DFT results

Formula  Space group  Method  Result
intermetallic CoNi₂Zn₈  Immm  r2SCAN  shortest Ni–Zn bond length 2.48 Å; nearest-neighbour Zn–Zn distance 2.49 Å; shortest Co–Zn bond length 2.51 Å
potassium copper manganese telluride (KCuMnTe₃)  P2₁/m  r2SCAN+rVV10  shortest Cu–Te bond length 2.60 Å; shortest Mn–Te bond length 2.73 Å; shortest K–Te bond length 3.48 Å
KCuHgF6  P312  r2SCAN  shortest Cu–F bond length 1.89 Å; shortest Hg–F bond length 2.30 Å; shortest K–F bond length 2.67 Å
intermetallic MgIn₃Ga₄  C2/m  r2SCAN  nearest-neighbour Ga–Ga distance 2.69 Å; shortest Mg–Ga bond length 2.83 Å; shortest In–Ga bond length 2.88 Å
intermetallic BaMgRuIn₂  P4/mmm  r2SCAN  shortest Mg–Ru bond length 2.56 Å; shortest Ru–In bond length 2.60 Å; shortest Ba–In bond length 3.64 Å
C₁₀H₈CoN₁₄  C2/c  r2SCAN+rVV10  shortest N–H bond length 1.01 Å; shortest C–H bond length 1.08 Å; shortest C–N bond length 1.16 Å; nearest-neighbour N–N distance 1.32 Å; shortest Co–N bond length 2.05 Å
Na3PaNp3S8  R-3m  r2SCAN  shortest Pa–S bond length 2.74 Å; shortest Np–S bond length 2.82 Å; shortest Na–S bond length 2.96 Å
molybdenum gallium carbide (Mo₂GaC)  P-6m2  r2SCAN  shortest Mo–C bond length 2.17 Å; shortest Mo–Ga bond length 2.75 Å
V2MnB2  P4/mbm  r2SCAN  nearest-neighbour B–B distance 1.80 Å; shortest V–B bond length 2.22 Å; shortest Mn–B bond length 2.23 Å
C14H26MnO20S2  P-1  r2SCAN+U+rVV10  shortest H–O bond length 0.97 Å; shortest H–C bond length 1.08 Å; shortest C–O bond length 1.24 Å; nearest-neighbour C–C distance 1.38 Å; shortest O–S bond length 1.46 Å; shortest Mn–O bond length 2.15 Å
PaFe4P12  Im-3  r2SCAN  shortest Fe–P bond length 2.22 Å; shortest Pa–P bond length 2.96 Å
Cr3RhP4  Pm  r2SCAN  shortest Cr–P bond length 2.33 Å; shortest Rh–P bond length 2.41 Å
barium silver germanide (Ba₈Ag₂Ge)  Cm  r2SCAN  shortest Ba–Ge bond length 3.34 Å; shortest Ba–Ag bond length 3.35 Å
intermetallic YNi₂Zn₁₀  Fmmm  r2SCAN  shortest Ni–Zn bond length 2.46 Å; nearest-neighbour Zn–Zn distance 2.48 Å; shortest Y–Zn bond length 3.03 Å
lithium magnesium plutonium sulfide (Li₂MgPuS₄)  P2/m  r2SCAN  shortest Mg–S bond length 2.62 Å; shortest Li–S bond length 2.64 Å; shortest Pu–S bond length 2.64 Å
tantalum nickel boride (TaNi₄B₂)  Cmmm  r2SCAN  nearest-neighbour B–B distance 1.74 Å; shortest Ni–B bond length 2.09 Å; shortest Ta–B bond length 2.53 Å
C12H15N2O4Re  P-1  r2SCAN+rVV10  shortest H–C bond length 1.08 Å; shortest N–C bond length 1.34 Å; nearest-neighbour C–C distance 1.36 Å; shortest Re–O bond length 1.72 Å
barium platinum chloride (Ba₄Pt₂Cl)  R-3m  r2SCAN+rVV10  shortest Ba–Pt bond length 3.11 Å; shortest Ba–Cl bond length 3.36 Å
lithium yttrium plutonium selenide (Li₃Y₂PuSe₆)  C2/m  r2SCAN  shortest Li–Se bond length 2.82 Å; shortest Y–Se bond length 2.86 Å; shortest Pu–Se bond length 2.91 Å
Cu₃FO₃  P-1  r2SCAN  shortest Cu–O bond length 1.82 Å; shortest Cu–F bond length 1.94 Å
potassium copper magnesium sulfide (KCuMgS₂)  P2/c  r2SCAN  shortest Cu–S bond length 2.13 Å; shortest Mg–S bond length 2.48 Å; shortest K–S bond length 3.27 Å
HfV4W  F-43m  r2SCAN  nearest-neighbour V–V distance 2.51 Å; shortest Hf–V bond length 2.95 Å; shortest V–W bond length 2.95 Å
platinum iridium oxide (PtIrO₄)  Cmmm  r2SCAN  shortest Ir–O bond length 1.95 Å; shortest Pt–O bond length 1.99 Å
NaCuPO4  P21/c  r2SCAN  shortest P–O bond length 1.53 Å; shortest Cu–O bond length 1.91 Å; shortest Na–O bond length 2.32 Å
Ac2MgHfS6  P21/c  r2SCAN  shortest Hf–S bond length 2.52 Å; shortest Mg–S bond length 2.53 Å; shortest Ac–S bond length 2.98 Å
C₁₃H₁₃BrCuN₂O₂  P-1  r2SCAN+rVV10  shortest H–O bond length 0.98 Å; shortest H–C bond length 1.08 Å; shortest N–C bond length 1.29 Å; shortest C–O bond length 1.32 Å; shortest N–Cu bond length 1.94 Å; shortest Cu–Br bond length 2.34 Å
calcium silver copper chloride (CaAgCu₂Cl₆)  P-1  r2SCAN+U  shortest Cu–Cl bond length 2.24 Å; shortest Ag–Cl bond length 2.59 Å; shortest Ca–Cl bond length 2.70 Å
CaAg4In4  I4/m  r2SCAN  shortest Ag–In bond length 2.83 Å; shortest Ca–Ag bond length 3.18 Å
intermetallic ScPd₅Ga  P4/mmm  r2SCAN  shortest Pd–Ga bond length 2.51 Å; nearest-neighbour Pd–Pd distance 2.81 Å; shortest Sc–Pd bond length 2.81 Å
NbPo₂Rb₃Se₂  Fmm2  r2SCAN+rVV10  shortest Nb–Se bond length 2.38 Å; shortest Nb–Po bond length 2.74 Å; shortest Rb–Se bond length 3.39 Å
intermetallic TiV₅Mn₆  Cmmm  r2SCAN  shortest V–Mn bond length 2.55 Å; shortest Ti–Mn bond length 2.59 Å
LaNiRhSbSn  P4/nmm  r2SCAN  shortest Ni–Sb bond length 2.54 Å; shortest Ni–Sn bond length 2.55 Å; shortest Rh–Sn bond length 2.66 Å; shortest La–Rh bond length 3.39 Å